amorphous InGaZnO4 of low density (4.75 g/cm³), O atom (neighbours Ga at 1.79 Å (which has 4 O), In at 2.09 Å (5 O), In at 2.21 Å (4 O); 2.82 Å from the defect) at an O vacancy (charge 0; the missing O was bonded to 1 In, 1 Ga and 1 Zn; nearest metals In at 1.5 Å, Zn at 1.7 Å, Ga at 2.7 Å, Zn at 2.9 Å and Zn at 3.5 Å), 1 eV broadening, energy scale calibrated to ZnO's measured peak by LAK with a full core hole on r2SCAN geometries (remark: such values missed their lab check; a learned potential made the glass; includes a lasting rearrangement of the glass) -> O K-edge absorption onset at a cross section of 0.25 Mb 531.27 eV, O K-edge absorption centroid position in the 528–548 eV window 538.36 eV, X-ray absorption peak energy E<sub>p</sub> (O K edge, 1st of 3 peaks) 533.3 eV, energy of the 2nd of 3 maxima in the oxygen K-edge X-ray absorption spectrum 535.0 eV, O K-edge absorption peak energy (3rd of 3 peaks) 541.8 eV
amorphous oxide with a metal composition of In:Ga:Zn = 3:1:2, O atom (of a hydroxyl; neighbours Ga at 1.91 Å (which has 4 O), Zn at 1.92 Å (4 O); H at 0.988 Å; 0.99 Å from the defect) at interstitial H (charge +1; as a hydroxyl; nearest metals Zn at 2.2 Å, Ga at 2.5 Å, Ga at 2.8 Å, Zn at 2.8 Å and In at 3.0 Å), 1 eV broadening, energy scale calibrated to ZnO's measured peak by r2SCAN with half a core hole (remark: such values missed their lab check; a learned potential made the glass) -> O K-edge absorption onset at a cross section of 0.25 Mb 533.76 eV, O K-edge absorption centroid position in the 528–548 eV window 540.18 eV, X-ray absorption peak energy E<sub>p</sub> (O K edge, 1st of 2 peaks) 539.0 eV, energy of the 2nd of 2 maxima in the oxygen K-edge X-ray absorption spectrum 543.5 eV
amorphous oxide with a metal composition of In:Ga:Zn = 1:1:2, O atom (neighbours Ga at 1.86 Å (which has 4 O), Zn at 1.96 Å (4 O), In at 2.08 Å (6 O)), defect-free, quenched sample 4, rearranged to a lower form, 1 eV broadening, energy scale calibrated to ZnO's measured peak by r2SCAN with half a core hole (remark: such values missed their lab check; a learned potential made the glass) -> O K-edge absorption onset at a cross section of 0.25 Mb 532.15 eV, O K-edge absorption centroid position in the 528–548 eV window 538.70 eV, X-ray absorption peak energy E<sub>p</sub> (O K edge, 1st of 2 peaks) 535.8 eV, energy of the 2nd of 2 maxima in the oxygen K-edge X-ray absorption spectrum 541.8 eV
amorphous In-Ga-Zn oxide (In:Ga:Zn = 2:1:1), O atom (of a hydroxyl; neighbours Zn at 2.01 Å (which has 4 O), In at 2.29 Å (6 O), In at 2.40 Å (5 O); H at 0.993 Å; 0.99 Å from the defect) at interstitial H (charge +1; as a hydroxyl; nearest metals Zn at 2.3 Å, Zn at 2.3 Å, In at 2.6 Å, Ga at 2.8 Å and In at 3.0 Å), 1 eV broadening, energy scale calibrated to ZnO's measured peak by r2SCAN with a full core hole (remark: such values missed their lab check; a learned potential made the glass) -> O K-edge absorption onset at a cross section of 0.25 Mb 533.37 eV, O K-edge absorption centroid position in the 528–548 eV window 538.96 eV, X-ray absorption peak energy E<sub>p</sub> (O K edge, 1st of 2 peaks) 535.3 eV, energy of the 2nd of 2 maxima in the oxygen K-edge X-ray absorption spectrum 539.3 eV
amorphous In-Ga-Zn oxide (In:Ga:Zn = 5:1:3), O atom (neighbours Zn at 1.89 Å (which has 3 O), In at 2.18 Å (5 O), In at 2.27 Å (5 O), In at 2.27 Å (5 O); 2.61 Å from the defect) at an O vacancy (charge +2; the missing O was bonded to 2 In and 2 Zn; nearest metals Zn at 2.3 Å, In at 2.6 Å, Zn at 2.8 Å, In at 2.8 Å and Ga at 3.1 Å), 1 eV broadening, energy scale calibrated to ZnO's measured peak by r2SCAN with a full core hole (remark: such values missed their lab check; a learned potential made the glass; includes a lasting rearrangement of the glass) -> O K-edge absorption onset at a cross section of 0.25 Mb 531.99 eV, O K-edge absorption centroid position in the 528–548 eV window 538.12 eV, energy of the absorption maximum in the single-peaked O K-edge spectrum 533.3 eV
amorphous In-Ga-Zn oxide (In:Ga:Zn = 2:1:2), O atom (neighbours Zn at 1.93 Å (which has 4 O), In at 2.09 Å (5 O), In at 2.14 Å (6 O); 2.01 Å from the defect) at an O vacancy (charge +2; the missing O was bonded to 2 In and 2 Zn; nearest metals Zn at 1.8 Å, In at 2.3 Å, Zn at 2.9 Å, In at 2.9 Å and Zn at 3.2 Å), 1 eV broadening, energy scale calibrated to ZnO's measured peak by r2SCAN with a full core hole (remark: such values missed their lab check; a learned potential made the glass) -> O K-edge absorption onset at a cross section of 0.25 Mb 530.93 eV, O K-edge absorption centroid position in the 528–548 eV window 538.30 eV, X-ray absorption peak energy E<sub>p</sub> (O K edge, 1st of 6 peaks) 532.0 eV, energy of the 2nd of 6 maxima in the oxygen K-edge X-ray absorption spectrum 533.9 eV, O K-edge absorption peak energy (3rd of 6 peaks) 537.5 eV, 4th peak energy in O K-XANES (of 6 peaks) 539.2 eV
amorphous Ga<sub>2</sub>O<sub>3</sub> (a-Ga<sub>2</sub>O<sub>3</sub>), O atom (neighbours Ga at 1.76 Å (which has 4 O), Ga at 1.84 Å (4 O), Ga at 2.31 Å (5 O); 2.77 Å from the defect) at an O vacancy (charge +2; the missing O was bonded to 3 Ga; nearest metals Ga at 2.1 Å, Ga at 2.4 Å, Ga at 3.0 Å, Ga at 3.2 Å and Ga at 3.5 Å), 1 eV broadening, energy scale calibrated to ZnO's measured peak by r2SCAN with half a core hole (remark: such values missed their lab check; a learned potential made the glass; the structure isn't a minimum in HSE06; includes a lasting rearrangement of the glass) -> O K-edge absorption onset at a cross section of 0.25 Mb 532.28 eV, O K-edge absorption centroid position in the 528–548 eV window 539.26 eV, X-ray absorption peak energy E<sub>p</sub> (O K edge, 1st of 2 peaks) 534.9 eV, energy of the 2nd of 2 maxima in the oxygen K-edge X-ray absorption spectrum 539.7 eV
amorphous oxide of In and Ga in the atomic ratio 3:1, O atom (neighbours Ga at 1.85 Å (which has 4 O), In at 2.24 Å (6 O), In at 2.25 Å (5 O)), defect-free, quenched sample 3, 1 eV broadening, energy scale calibrated to ZnO's measured peak by r2SCAN with a full core hole (remark: such values missed their lab check; a learned potential made the glass) -> O K-edge absorption onset at a cross section of 0.25 Mb 531.67 eV, O K-edge absorption centroid position in the 528–548 eV window 538.29 eV, X-ray absorption peak energy E<sub>p</sub> (O K edge, 1st of 2 peaks) 533.2 eV, energy of the 2nd of 2 maxima in the oxygen K-edge X-ray absorption spectrum 536.6 eV